{"formula": "pair of neutral N and Tl atoms in vacuum", "case": "lowest-energy electronic state found", "xc": "scalar-relativistic r²SCAN", "HOMO level at 1.1 Å separation [eV]": -6.29, "HOMO level at 1.2 Å separation [eV]": -6.36, "HOMO level at 1.3 Å separation [eV]": -6.36, "HOMO level at 1.4 Å separation [eV]": -6.27, "HOMO level at 1.5 Å separation [eV]": -6.13, "HOMO level at 1.6 Å separation [eV]": -5.96}
{"formula": "pair of neutral H and Ga atoms in vacuum", "case": "lowest-energy electronic state found", "xc": "scalar-relativistic r²SCAN", "HOMO level at 0.05 Å separation [eV]": -4.62, "HOMO level at 0.07 Å separation [eV]": -4.59, "HOMO level at 0.1 Å separation [eV]": -4.57, "HOMO level at 0.125 Å separation [eV]": -4.55, "HOMO level at 0.15 Å separation [eV]": -4.52, "HOMO level at 0.2 Å separation [eV]": -4.46}